Simulation summary

| compound | symmetry | case | theory | remark | result |
|---|---|---|---|---|---|
| Cu4Ag | P4/nmm, no. 129 | (110)-oriented surface, 7.6 Å thick film | r2SCAN | doubtful: this method may have relaxed the cell to another structure than the given one | WF 4.60 eV |
| InCu3O6 | C2/m, no. 12 | substitutional Hg impurity at the Cu site (HgCu) (4-fold site), on 1 of 9 sublattice sites | PBEsol | doubtful: the cells may be in different spin or electronic states, so their differences needn't come from the stated change | density of states within about 0.4 eV of the Fermi energy 0.570 states/eV per atom; DOS spin polarization near EF 0.03 % |
| Co4Rh3 | R-3m, no. 166 | (11-20)-oriented surface, 5.2 Å thick film | PET-OMat-S (machine-learned potential) | - | surface energy σ 2.33 J/m² |
| BaLaPd2Sb2 | P-3m1 | - | r2SCAN | - | heat of formation -1.18 eV per atom |